Calculated properties

formula & symmetry & case & theory & result \\
\hline
MnPtPdNi & Pmmm & sheared by +3.6% between the [001] and [100] axes & GGA-PBEsol & ⟨d$_{NN}$⟩ 2.596 Å; distance from palladium to the closest atom in its first coordination shell 2.596 Å; longest Pd–X distance (X = first-shell neighbor) 2.691 Å \\
SrCaSn$_2$O$_6$ & I$\bar{4}$2m & - & rigid-ion Morse (force field) & volume 12.9 Å3/atom \\